Relaxed structures from a DFT study of the reaction GaCl3(g) + NH2* → NH(GaCl2)* + HCl(g) (exchange with a surface group; the two bonds swap partners) at a surface Al atom on otherwise H-covered AlN(0001)

They can include metastable forms and reference structures, such as a clean host or a free molecule. Learned potentials proposed many of the starting structures, and made any amorphous part.

A slab (Al48B3Cl3F9GaH19N49), relaxed in r2SCAN+rVV10 with the first 45 atoms held:
132
Lattice="10.7519 0 0 -5.3759 9.3114 0 0 0 27.5" pbc="T T F"
F 3.006 1.156 6
F 8.248 2.026 6
F -0.502 3.026 6
F -2.37 4.259 6
F 2.872 5.129 6
F 4.874 6.13 6
F 3.006 7.363 6
F -2.504 8.233 6
F -0.502 9.234 6
B 3.584 0 6.457
B -1.792 3.104 6.457
B 3.584 6.208 6.457
H 8.96 0 6.987
H 0.896 1.552 6.987
H 6.272 1.552 6.987
H 3.584 3.104 6.987
H 0.896 4.656 6.987
H 6.272 4.656 6.987
H -1.792 6.208 6.987
H -4.48 7.76 6.987
H 0.896 7.76 6.987
N 3.584 0 7.997
N 8.96 0 7.997
N 0.896 1.552 7.997
N 6.272 1.552 7.997
N -1.792 3.104 7.997
N 3.584 3.104 7.997
N 0.896 4.656 7.997
N 6.272 4.656 7.997
N -1.792 6.208 7.997
N 3.584 6.208 7.997
N -4.48 7.76 7.997
N 0.896 7.76 7.997
Al 1.792 0 8.585
Al 7.168 0 8.585
Al -0.896 1.552 8.585
Al 4.48 1.552 8.585
Al 1.792 3.104 8.585
Al 7.168 3.104 8.585
Al -0.896 4.656 8.585
Al 4.48 4.656 8.585
Al -3.584 6.208 8.585
Al 1.792 6.208 8.585
Al -0.896 7.76 8.585
Al 4.48 7.76 8.585
N 9.856 1.547 10.477
N 4.483 1.559 10.468
N 1.789 3.106 10.461
N 7.165 3.114 10.47
N -0.892 4.667 10.483
N 4.483 4.653 10.468
N -3.584 6.209 10.469
N 1.788 6.208 10.48
N -0.893 7.751 10.465
N 4.486 7.757 10.472
N -3.597 9.309 10.465
N 1.795 9.3 10.455
Al 0.9 1.548 11.087
Al 6.285 1.549 11.059
Al -1.791 3.109 11.081
Al 3.584 3.112 11.083
Al 0.899 4.66 11.098
Al 6.263 4.662 11.101
Al -1.794 6.219 11.106
Al 3.588 6.204 11.095
Al 0.886 7.756 11.102
Al 6.27 7.76 11.107
Al -1.799 9.303 11.064
Al 3.587 9.298 11.086
N 6.307 1.543 12.913
N -1.805 9.306 12.94
N 0.903 1.554 12.961
N -1.788 3.114 12.993
N 3.578 3.108 12.954
N 0.903 4.659 12.985
N 6.253 4.663 12.983
N -1.798 6.228 12.991
N 3.588 6.195 12.997
N -4.481 7.759 12.986
N 0.877 7.759 12.984
N 3.59 9.287 12.957
Al 4.508 1.542 13.48
Al 9.867 1.517 13.541
Al 7.137 3.104 13.548
Al 1.792 0.001 13.604
Al 1.799 3.094 13.59
Al 4.47 4.63 13.64
Al -0.889 4.695 13.558
Al 1.792 6.225 13.592
Al 7.159 6.21 13.632
Al -0.916 7.791 13.644
Al 4.487 7.75 13.62
Al 1.8 9.305 13.585
N 4.58 1.549 15.29
N 9.84 1.535 15.419
N 7.173 3.11 15.438
N 1.811 9.295 15.44
N 1.772 0.035 15.483
N 1.792 3.103 15.486
N -0.887 4.674 15.477
N 1.781 6.215 15.484
N 7.155 6.197 15.495
N 4.478 7.73 15.507
N -0.95 7.838 15.55
N 4.439 4.58 15.566
Al 8.962 3.097 15.706
Al 0.907 4.66 15.987
Al 3.558 0.173 16.072
Al 6.304 1.529 16.055
Al 0.845 1.56 16.144
Al 3.584 2.918 16.074
Al 3.574 6.185 16.051
Al 6.279 4.644 16.184
Al -1.825 6.249 16.193
Al -4.465 7.765 16.166
Al 0.874 7.802 16.151
Al 3.568 9.297 16.153
N 3.402 1.543 17.521
H 6.19 1.55 17.647
H 8.953 0.098 17.73
H 0.646 1.75 17.711
H 0.862 4.738 17.733
H 0.907 7.745 17.73
H 6.323 4.55 17.764
H -1.726 6.116 17.77
H -4.393 7.81 17.752
H 4.272 1.555 18.061
H 2.647 1.569 18.203
Cl 3.532 6.161 18.32
Ga 1.584 5.185 19.152
Cl 2.3 3.4 20.078
Cl 0.509 6.519 20.371

A slab (Al48B3Cl3F9GaH19N49), relaxed in r2SCAN+rVV10 with the first 45 atoms held:
132
Lattice="10.7519 0 0 -5.3759 9.3114 0 0 0 27.5" pbc="T T F"
F 3.006 1.156 6
F 8.248 2.026 6
F -0.502 3.026 6
F -2.37 4.259 6
F 2.872 5.129 6
F 4.874 6.13 6
F 3.006 7.363 6
F -2.504 8.233 6
F -0.502 9.234 6
B 3.584 0 6.457
B -1.792 3.104 6.457
B 3.584 6.208 6.457
H 8.96 0 6.987
H 0.896 1.552 6.987
H 6.272 1.552 6.987
H 3.584 3.104 6.987
H 0.896 4.656 6.987
H 6.272 4.656 6.987
H -1.792 6.208 6.987
H -4.48 7.76 6.987
H 0.896 7.76 6.987
N 3.584 0 7.997
N 8.96 0 7.997
N 0.896 1.552 7.997
N 6.272 1.552 7.997
N -1.792 3.104 7.997
N 3.584 3.104 7.997
N 0.896 4.656 7.997
N 6.272 4.656 7.997
N -1.792 6.208 7.997
N 3.584 6.208 7.997
N -4.48 7.76 7.997
N 0.896 7.76 7.997
Al 1.792 0 8.585
Al 7.168 0 8.585
Al -0.896 1.552 8.585
Al 4.48 1.552 8.585
Al 1.792 3.104 8.585
Al 7.168 3.104 8.585
Al -0.896 4.656 8.585
Al 4.48 4.656 8.585
Al -3.584 6.208 8.585
Al 1.792 6.208 8.585
Al -0.896 7.76 8.585
Al 4.48 7.76 8.585
N 1.788 0.001 10.482
N 7.172 0.001 10.47
N 9.86 1.538 10.472
N 4.482 1.554 10.476
N 1.787 3.103 10.461
N 7.164 3.094 10.468
N -0.894 4.659 10.468
N 4.486 4.65 10.471
N -3.582 6.215 10.459
N 1.78 6.208 10.465
N -0.891 7.763 10.478
N 4.48 7.77 10.465
Al 3.583 0.004 11.1
Al 6.269 1.548 11.099
Al 0.889 1.552 11.099
Al -1.786 3.095 11.075
Al 3.579 3.101 11.079
Al 0.894 4.659 11.093
Al 6.286 4.652 11.068
Al -1.785 6.21 11.081
Al 3.578 6.216 11.065
Al 0.901 7.76 11.098
Al 6.259 7.764 11.092
Al 3.588 9.309 11.116
N 3.572 3.11 12.95
N 6.31 4.654 12.934
N 3.575 6.21 12.944
N 3.581 0.013 13.026
N 6.261 1.548 12.984
N 0.888 1.557 12.978
N 8.969 3.086 12.963
N 0.891 4.657 12.966
N -1.781 6.215 12.951
N 0.906 7.761 12.973
N 6.247 7.759 12.969
N 3.586 9.301 13.003
Al 4.503 4.664 13.483
Al 9.857 1.539 13.629
Al 4.478 1.603 13.602
Al 1.781 3.112 13.599
Al 7.183 3.089 13.563
Al -0.901 4.652 13.575
Al -3.57 6.226 13.551
Al 1.792 6.202 13.601
Al -0.872 7.742 13.576
Al 4.459 7.733 13.645
Al -3.629 9.308 13.58
Al 1.792 9.308 13.629
N 4.58 4.648 15.317
N -0.934 4.65 15.444
N -3.563 6.23 15.41
N 7.152 0.01 15.491
N -0.888 1.539 15.523
N 4.42 1.629 15.546
N 1.783 3.126 15.467
N 7.184 3.087 15.456
N 1.783 6.189 15.477
N 4.437 7.673 15.546
N -0.886 7.775 15.471
N -3.618 9.293 15.476
Al 3.561 0.014 15.752
Al 6.33 4.674 15.874
Al 8.963 3.096 16.035
Al 3.54 3.283 16.086
Al 0.838 4.66 16.125
Al 3.558 6.047 16.086
Al -1.798 6.215 16.117
Al 6.264 1.548 16.16
Al 0.917 1.567 16.169
Al 6.251 7.719 16.162
Al 0.918 7.76 16.17
Al 3.565 9.273 16.195
N 3.387 4.659 17.542
H 6.402 4.822 17.62
H 1.111 1.576 17.75
H 6.172 1.631 17.734
H 0.7 4.631 17.705
H -1.869 6.198 17.692
H 6.303 7.625 17.747
H 0.902 7.729 17.754
H 3.576 9.25 17.778
H 2.554 4.66 18.133
H 4.17 4.606 18.197
Cl 8.836 3.089 18.315
Ga 7.094 4.423 19.076
Cl 5.519 3.3 20.001
Cl -2.87 5.928 20.324

A slab (Al48B3Cl2F9GaH18N49), relaxed in r2SCAN+rVV10 with the first 45 atoms held:
130
Lattice="10.7519 0 0 -5.3759 9.3114 0 0 0 27.5" pbc="T T F"
F 3.006 1.156 6
F 8.248 2.026 6
F -0.502 3.026 6
F -2.37 4.259 6
F 2.872 5.129 6
F 4.874 6.13 6
F 3.006 7.363 6
F -2.504 8.233 6
F -0.502 9.234 6
B 3.584 0 6.457
B -1.792 3.104 6.457
B 3.584 6.208 6.457
H 8.96 0 6.987
H 0.896 1.552 6.987
H 6.272 1.552 6.987
H 3.584 3.104 6.987
H 0.896 4.656 6.987
H 6.272 4.656 6.987
H -1.792 6.208 6.987
H -4.48 7.76 6.987
H 0.896 7.76 6.987
N 3.584 0 7.997
N 8.96 0 7.997
N 0.896 1.552 7.997
N 6.272 1.552 7.997
N -1.792 3.104 7.997
N 3.584 3.104 7.997
N 0.896 4.656 7.997
N 6.272 4.656 7.997
N -1.792 6.208 7.997
N 3.584 6.208 7.997
N -4.48 7.76 7.997
N 0.896 7.76 7.997
Al 1.792 0 8.585
Al 7.168 0 8.585
Al -0.896 1.552 8.585
Al 4.48 1.552 8.585
Al 1.792 3.104 8.585
Al 7.168 3.104 8.585
Al -0.896 4.656 8.585
Al 4.48 4.656 8.585
Al -3.584 6.208 8.585
Al 1.792 6.208 8.585
Al -0.896 7.76 8.585
Al 4.48 7.76 8.585
N 9.856 1.547 10.475
N 4.482 1.556 10.474
N 1.792 3.106 10.462
N 7.162 3.106 10.474
N -0.893 4.661 10.476
N 4.484 4.652 10.468
N -3.585 6.209 10.463
N 1.787 6.208 10.47
N -0.894 7.755 10.475
N 4.485 7.764 10.468
N -3.59 9.309 10.472
N 1.793 9.308 10.459
Al 0.897 1.55 11.082
Al 6.275 1.549 11.083
Al -1.793 3.105 11.083
Al 3.589 3.109 11.089
Al 0.899 4.661 11.092
Al 6.268 4.659 11.095
Al -1.795 6.209 11.091
Al 3.586 6.209 11.082
Al 0.897 7.757 11.093
Al 6.268 7.759 11.1
Al -1.795 9.31 11.085
Al 3.585 9.303 11.091
N 6.28 1.545 12.952
N 0.899 1.553 12.952
N -1.793 3.107 12.994
N 3.588 3.11 12.962
N 0.902 4.661 12.972
N 6.267 4.663 12.969
N -1.798 6.207 12.968
N 3.586 6.209 12.971
N 0.897 7.758 12.968
N 6.268 7.758 12.978
N -1.797 9.31 12.992
N 3.582 9.297 12.963
Al 1.763 0.002 13.585
Al 9.866 1.52 13.554
Al 4.498 1.57 13.555
Al 1.798 3.098 13.582
Al 7.136 3.105 13.566
Al -0.885 4.679 13.563
Al 4.48 4.661 13.607
Al 1.801 6.218 13.594
Al 7.163 6.209 13.622
Al -0.887 7.741 13.578
Al 4.48 7.756 13.617
Al 1.795 9.307 13.61
N 9.859 1.537 15.43
N 4.504 1.552 15.436
N 1.796 3.104 15.442
N 1.778 0.027 15.488
N 7.161 3.097 15.457
N -0.883 4.655 15.481
N 4.479 4.651 15.484
N -3.581 6.207 15.48
N 1.79 6.21 15.481
N -0.909 7.754 15.469
N 4.481 7.755 15.497
N 1.791 9.303 15.467
Al 8.958 3.085 15.73
Al 3.582 0.015 15.771
Al 0.922 4.645 16.008
Al 3.588 3.077 16.11
Al 3.592 6.205 16.064
Al 6.288 1.529 16.153
Al 0.883 1.585 16.167
Al 6.276 4.663 16.169
Al -1.817 6.213 16.181
Al -4.475 7.752 16.179
Al 0.892 7.777 16.166
Al 3.572 9.31 16.162
H 8.946 0.115 17.738
H 6.214 1.568 17.735
H 0.67 1.739 17.731
H 1.015 4.573 17.716
H 6.343 4.598 17.748
H 0.795 7.765 17.743
H -1.717 6.15 17.758
H -4.394 7.807 17.757
N 3.383 2.893 17.89
Cl 3.486 6.223 18.285
H 4.181 2.655 18.472
Ga 2.317 4.113 18.714
Cl 1.632 4.287 20.695

A slab (Al48B3Cl3F9GaH19N49), relaxed in r2SCAN+rVV10 with the first 45 atoms held:
132
Lattice="10.7519 0 0 -5.3759 9.3114 0 0 0 27.5" pbc="T T F"
F 3.006 1.156 6
F 8.248 2.026 6
F -0.502 3.026 6
F -2.37 4.259 6
F 2.872 5.129 6
F 4.874 6.13 6
F 3.006 7.363 6
F -2.504 8.233 6
F -0.502 9.234 6
B 3.584 0 6.457
B -1.792 3.104 6.457
B 3.584 6.208 6.457
H 8.96 0 6.987
H 0.896 1.552 6.987
H 6.272 1.552 6.987
H 3.584 3.104 6.987
H 0.896 4.656 6.987
H 6.272 4.656 6.987
H -1.792 6.208 6.987
H -4.48 7.76 6.987
H 0.896 7.76 6.987
N 3.584 0 7.997
N 8.96 0 7.997
N 0.896 1.552 7.997
N 6.272 1.552 7.997
N -1.792 3.104 7.997
N 3.584 3.104 7.997
N 0.896 4.656 7.997
N 6.272 4.656 7.997
N -1.792 6.208 7.997
N 3.584 6.208 7.997
N -4.48 7.76 7.997
N 0.896 7.76 7.997
Al 1.792 0 8.585
Al 7.168 0 8.585
Al -0.896 1.552 8.585
Al 4.48 1.552 8.585
Al 1.792 3.104 8.585
Al 7.168 3.104 8.585
Al -0.896 4.656 8.585
Al 4.48 4.656 8.585
Al -3.584 6.208 8.585
Al 1.792 6.208 8.585
Al -0.896 7.76 8.585
Al 4.48 7.76 8.585
N 1.786 0 10.474
N 7.168 -0.001 10.464
N -0.894 1.547 10.467
N 4.484 1.555 10.478
N 1.789 3.107 10.461
N 7.161 3.106 10.474
N -0.89 4.663 10.47
N 4.483 4.65 10.472
N 1.786 6.206 10.467
N 7.167 6.206 10.461
N -0.893 7.752 10.476
N 4.484 7.765 10.466
Al 0.891 1.555 11.088
Al 6.278 1.553 11.089
Al -1.787 3.106 11.077
Al 3.579 3.107 11.085
Al 0.896 4.663 11.102
Al 6.269 4.658 11.096
Al -1.794 6.202 11.095
Al 3.581 6.211 11.081
Al 0.901 7.752 11.092
Al 6.268 7.757 11.091
Al -1.793 9.306 11.081
Al 3.59 9.31 11.092
N 0.888 1.56 12.959
N 6.283 1.554 12.975
N -1.788 3.109 12.966
N 3.573 3.102 12.961
N 0.899 4.663 12.979
N 6.268 4.663 12.978
N -1.8 6.2 12.972
N 3.583 6.211 12.965
N 0.905 7.752 12.967
N 6.271 7.753 12.963
N -1.792 9.305 12.991
N 3.589 9.31 12.963
Al 4.486 1.568 13.532
Al 1.754 0.003 13.561
Al 9.853 1.549 13.593
Al 1.777 3.107 13.604
Al 7.179 3.119 13.564
Al -0.888 4.661 13.605
Al 4.463 4.659 13.574
Al -3.586 6.217 13.614
Al 1.803 6.208 13.631
Al -0.877 7.725 13.567
Al 4.483 7.76 13.608
Al 1.808 9.294 13.583
N 1.783 0.012 15.441
N 4.457 4.616 15.449
N 7.173 0.002 15.453
N 4.492 1.543 15.452
N 9.848 1.563 15.466
N 1.792 3.101 15.471
N 7.164 3.122 15.47
N -0.896 4.661 15.48
N 1.811 6.224 15.507
N 7.151 6.2 15.499
N -0.894 7.743 15.457
N 4.497 7.776 15.467
Al -1.806 9.288 15.734
Al 6.296 1.537 15.943
Al -1.769 3.112 16.022
Al 6.223 4.682 16.013
Al 3.555 3.092 16.055
Al 3.621 6.225 16.141
Al 3.596 9.306 16.142
Al 0.886 1.56 16.156
Al 0.909 4.669 16.167
Al -1.799 6.202 16.174
Al 0.907 7.767 16.171
Al 6.264 7.768 16.191
H 8.897 0.003 17.726
H 0.876 1.53 17.733
H 6.328 1.641 17.699
H 0.902 4.638 17.749
H -4.284 7.923 17.749
H 0.788 7.949 17.743
H 6.231 4.403 17.768
H -1.813 6.244 17.753
N 4.133 6.168 17.863
Cl 3.714 2.852 18.218
Cl 8.858 3.103 18.269
H 4.26 7.024 18.388
H 3.845 5.444 18.508
Ga 6.522 3.021 18.563
Cl 6.274 2.947 20.647

A slab (Al48B3Cl3F9GaH19N49), relaxed in r2SCAN+rVV10 with the first 45 atoms held:
132
Lattice="10.7519 0 0 -5.3759 9.3114 0 0 0 27.5" pbc="T T F"
F 3.006 1.156 6
F 8.248 2.026 6
F -0.502 3.026 6
F -2.37 4.259 6
F 2.872 5.129 6
F 4.874 6.13 6
F 3.006 7.363 6
F -2.504 8.233 6
F -0.502 9.234 6
B 3.584 0 6.457
B -1.792 3.104 6.457
B 3.584 6.208 6.457
H 8.96 0 6.987
H 0.896 1.552 6.987
H 6.272 1.552 6.987
H 3.584 3.104 6.987
H 0.896 4.656 6.987
H 6.272 4.656 6.987
H -1.792 6.208 6.987
H -4.48 7.76 6.987
H 0.896 7.76 6.987
N 3.584 0 7.997
N 8.96 0 7.997
N 0.896 1.552 7.997
N 6.272 1.552 7.997
N -1.792 3.104 7.997
N 3.584 3.104 7.997
N 0.896 4.656 7.997
N 6.272 4.656 7.997
N -1.792 6.208 7.997
N 3.584 6.208 7.997
N -4.48 7.76 7.997
N 0.896 7.76 7.997
Al 1.792 0 8.585
Al 7.168 0 8.585
Al -0.896 1.552 8.585
Al 4.48 1.552 8.585
Al 1.792 3.104 8.585
Al 7.168 3.104 8.585
Al -0.896 4.656 8.585
Al 4.48 4.656 8.585
Al -3.584 6.208 8.585
Al 1.792 6.208 8.585
Al -0.896 7.76 8.585
Al 4.48 7.76 8.585
N 1.786 0 10.474
N 7.168 -0.001 10.464
N -0.894 1.547 10.467
N 4.484 1.555 10.479
N 1.789 3.107 10.461
N 7.161 3.106 10.474
N -0.891 4.663 10.471
N 4.483 4.65 10.471
N 1.786 6.207 10.467
N 7.167 6.206 10.461
N -0.893 7.752 10.476
N 4.484 7.765 10.466
Al 0.891 1.555 11.088
Al 6.278 1.553 11.089
Al -1.787 3.106 11.077
Al 3.579 3.107 11.085
Al 0.896 4.663 11.102
Al 6.27 4.658 11.095
Al -1.794 6.202 11.095
Al 3.581 6.211 11.08
Al 0.901 7.752 11.093
Al 6.268 7.757 11.091
Al -1.793 9.306 11.081
Al 3.59 9.31 11.092
N 0.888 1.56 12.959
N 6.283 1.554 12.976
N -1.788 3.109 12.966
N 3.573 3.102 12.961
N 0.899 4.663 12.979
N 6.268 4.663 12.978
N -1.8 6.2 12.972
N 3.583 6.211 12.965
N 0.905 7.752 12.968
N 6.271 7.753 12.963
N -1.791 9.305 12.992
N 3.588 9.31 12.963
Al 4.486 1.568 13.532
Al 1.754 0.003 13.561
Al 9.853 1.549 13.593
Al 1.777 3.107 13.603
Al 7.179 3.119 13.564
Al -0.888 4.661 13.605
Al 4.463 4.658 13.573
Al -3.587 6.217 13.614
Al 1.804 6.208 13.631
Al -0.877 7.725 13.568
Al 4.482 7.76 13.608
Al 1.808 9.294 13.584
N 1.783 0.011 15.442
N 4.457 4.615 15.448
N 7.173 0.002 15.454
N 4.492 1.543 15.452
N 9.848 1.563 15.465
N 1.791 3.101 15.471
N 7.164 3.123 15.471
N -0.896 4.662 15.48
N 1.813 6.223 15.506
N 7.151 6.201 15.5
N -0.894 7.743 15.458
N 4.497 7.777 15.466
Al -1.806 9.289 15.733
Al 6.296 1.538 15.943
Al -1.769 3.112 16.021
Al 6.221 4.684 16.015
Al 3.555 3.092 16.055
Al 3.623 6.224 16.139
Al 3.596 9.307 16.143
Al 0.886 1.559 16.156
Al 0.909 4.668 16.167
Al -1.8 6.201 16.175
Al 0.909 7.765 16.17
Al 6.263 7.767 16.191
H 8.899 0.004 17.726
H 0.875 1.531 17.733
H 6.328 1.644 17.701
H 0.903 4.638 17.75
H -4.287 7.925 17.75
H 0.799 7.936 17.744
H 6.235 4.403 17.769
H -1.818 6.241 17.755
N 4.147 6.165 17.857
Cl 3.712 2.852 18.216
Cl 8.865 3.101 18.27
H 4.283 7.017 18.386
H 3.87 5.436 18.5
Ga 6.534 3.022 18.564
Cl 6.276 2.957 20.648

A slab (Al48B3Cl2F9GaH18N49), relaxed in r2SCAN+rVV10 with the first 45 atoms held:
130
Lattice="10.7519 0 0 -5.3759 9.3114 0 0 0 27.5" pbc="T T F"
F 3.006 1.156 6
F 8.248 2.026 6
F -0.502 3.026 6
F -2.37 4.259 6
F 2.872 5.129 6
F 4.874 6.13 6
F 3.006 7.363 6
F -2.504 8.233 6
F -0.502 9.234 6
B 3.584 0 6.457
B -1.792 3.104 6.457
B 3.584 6.208 6.457
H 8.96 0 6.987
H 0.896 1.552 6.987
H 6.272 1.552 6.987
H 3.584 3.104 6.987
H 0.896 4.656 6.987
H 6.272 4.656 6.987
H -1.792 6.208 6.987
H -4.48 7.76 6.987
H 0.896 7.76 6.987
N 3.584 0 7.997
N 8.96 0 7.997
N 0.896 1.552 7.997
N 6.272 1.552 7.997
N -1.792 3.104 7.997
N 3.584 3.104 7.997
N 0.896 4.656 7.997
N 6.272 4.656 7.997
N -1.792 6.208 7.997
N 3.584 6.208 7.997
N -4.48 7.76 7.997
N 0.896 7.76 7.997
Al 1.792 0 8.585
Al 7.168 0 8.585
Al -0.896 1.552 8.585
Al 4.48 1.552 8.585
Al 1.792 3.104 8.585
Al 7.168 3.104 8.585
Al -0.896 4.656 8.585
Al 4.48 4.656 8.585
Al -3.584 6.208 8.585
Al 1.792 6.208 8.585
Al -0.896 7.76 8.585
Al 4.48 7.76 8.585
N 9.856 1.547 10.475
N 4.482 1.556 10.474
N 1.793 3.106 10.462
N 7.163 3.106 10.473
N -0.893 4.661 10.476
N 4.484 4.652 10.468
N -3.585 6.209 10.463
N 1.787 6.208 10.47
N -0.894 7.755 10.475
N 4.485 7.764 10.468
N -3.59 9.309 10.472
N 1.793 9.308 10.459
Al 6.275 1.549 11.083
Al 0.897 1.55 11.082
Al -1.793 3.105 11.083
Al 3.588 3.109 11.089
Al 0.899 4.661 11.092
Al 6.268 4.659 11.095
Al -1.795 6.209 11.091
Al 3.586 6.209 11.083
Al 0.897 7.757 11.093
Al 6.268 7.759 11.1
Al -1.795 9.31 11.084
Al 3.584 9.303 11.091
N 6.28 1.546 12.952
N 0.899 1.553 12.952
N -1.793 3.107 12.994
N 3.588 3.11 12.962
N 0.902 4.661 12.972
N 6.267 4.663 12.969
N -1.798 6.207 12.968
N 3.586 6.21 12.971
N 0.897 7.759 12.968
N 6.268 7.758 12.978
N -1.798 9.31 12.992
N 3.582 9.297 12.963
Al 1.763 0.002 13.585
Al 9.866 1.521 13.554
Al 4.498 1.57 13.554
Al 1.798 3.098 13.582
Al 7.136 3.105 13.567
Al -0.885 4.679 13.563
Al 4.48 4.661 13.608
Al 1.801 6.219 13.594
Al 7.163 6.209 13.622
Al -0.887 7.741 13.578
Al 4.48 7.756 13.618
Al 1.795 9.307 13.61
N 9.859 1.537 15.429
N 4.504 1.552 15.435
N 1.796 3.104 15.442
N 1.779 0.027 15.488
N 7.161 3.097 15.457
N -0.883 4.655 15.481
N 4.479 4.651 15.485
N -3.582 6.207 15.481
N 1.79 6.21 15.481
N -0.909 7.755 15.469
N 4.481 7.755 15.497
N 1.791 9.304 15.467
Al 8.958 3.084 15.731
Al 3.582 0.015 15.772
Al 0.922 4.645 16.007
Al 3.588 3.077 16.109
Al 3.592 6.205 16.064
Al 6.288 1.529 16.153
Al 0.883 1.586 16.167
Al 6.276 4.663 16.17
Al -1.817 6.213 16.181
Al -4.475 7.752 16.179
Al 0.892 7.777 16.166
Al 3.572 9.31 16.162
H 8.946 0.116 17.738
H 6.213 1.567 17.735
H 0.668 1.742 17.731
H 1.016 4.573 17.717
H 6.341 4.599 17.748
H 0.794 7.765 17.743
H -1.716 6.15 17.758
H -4.396 7.807 17.758
N 3.383 2.89 17.889
Cl 3.487 6.22 18.286
H 4.179 2.65 18.471
Ga 2.315 4.11 18.714
Cl 1.632 4.284 20.695
